DFT results

Mg3ZnO4 [C2/m], -0.8% biaxial strain in the (010) plane
functional: HSE06
theoretical band gap: 5.21 eV

AgZn2InSe4 [I-42m], -1.5% biaxial strain in the (001) plane
functional: GLLB-SC
theoretical band gap: 1.22 eV

MgCu2SiSeTe3 [Cm], +1.5% biaxial strain in the (001) plane
functional: BLYP
theoretical band gap: 0.28 eV

BiRhI6 [C2]
functional: r2SCANh
theoretical band gap: 1.84 eV

Au2AgIn2Sn [P-4m2], -2.25% biaxial strain in the (001) plane
functional: WC
theoretical band gap: 0.00 eV

CuCdAlSe3 [Cm], on the lattice of CuCdAlS3
functional: HSE06
theoretical band gap: 1.96 eV

Pd3Cu [P63/mmc]
functional: WC
theoretical band gap: 0.00 eV

Mg2HgZn5Se8 [P3m1]
functional: SG4
theoretical band gap: 0.55 eV

BiTeBr [P63mc]
functional: rev-vdW-DF2
theoretical band gap: 1.05 eV
lab value: BiTeBr (P3m1): optical gap = 0.55 eV (E parallel to c)

Y3AlN4 [R3m]
functional: PBEsol
theoretical band gap: 1.53 eV

Ga5PAs4 [I-4m2], +1.6% biaxial strain in the (001) plane, other dimensions held
functional: SCAN
theoretical band gap: 0.59 eV
lab value: GaP0.2As0.8 (alloy, F-43m): band gap = 1.67 eV (polycrystal, 1e+17 carriers per cm³, 300 K, direct, electroreflectance)

Y3Co2Pd [P4/mmm]
functional: HISS
theoretical band gap: 0.00 eV